Computed values

Al on Zr's site next to interstitial H in monoclinic ZrO2 in P21/c (charge -1, spin 1/2, about C1 symmetry, nucleus: Zr with 7 O at 2.03 to 2.31 Å, 3.92 Å from the atom with the most spin) was studied in HSE06 (remark: hardly checked against measurements for such a metal; this charge is never the stable one; the orbital term is left out, and may be large; the isotropic part lacks core polarization), where its axial ⁹¹Zr hyperfine coupling b (A∥ = a + 2b) equals 0.89 MHz.
The aluminum–tungsten complex (Al_Zr–W_Hf) in ordered Hf0.5Zr0.5O2 in #7 (polar orthorhombic phase, Hf and Zr in alternate (001) planes, charge +2, spin 1/2, about C1 symmetry, nucleus: Zr with 7 O at 2.05 to 2.53 Å, 2.53 Å from the atom with the most spin) was studied in DD-PBE0 on HSE06 geometries (remark: the isotropic part lacks core polarization), where its axial ⁹¹Zr hyperfine coupling b (A∥ = a + 2b) equals -0.75 MHz.
Within DD-PBE0 on HSE06 geometries, the aluminum–zirconium complex (Al_Hf–Zr_Hf) in monoclinic hafnia in #14 (charge 0, spin 1/2, about C1 symmetry, nucleus: Zr with 7 O at 2.05 to 2.42 Å, part of the defect, 4.75 Å from the atom with the most spin) (remark: a lower, rearranged state exists; the isotropic part lacks core polarization) is found to have an axial ⁹¹Zr hyperfine coupling b (A∥ = a + 2b) of -0.09 MHz.